Simulation summary

ordered Hf₀.₇₅Zr₀.₂₅N (P6₃/mmc, #194)
functional: r²SCAN
Hf 5d projected DOS at the Fermi level (states/eV per Hf atom): 0.36
Zr 4d projected DOS at the Fermi level (states/eV per Zr atom): 0.21
N 2p projected DOS at the Fermi level (states/eV per N atom): 0.073

Np2Pu3NbN6 (C2/m)
functional: HSE
calculated VBM–CBM gap: 0.00 eV

La₄GeAsSe₂ (P2/m, #10)
functional: r²SCAN+rVV10
compression modulus: 69 GPa

Hf₂RuIn (P4/mmm, #123)
functional: r²SCAN
ρλ along the worst axis: 15.8 ×10⁻¹⁶ Ω m²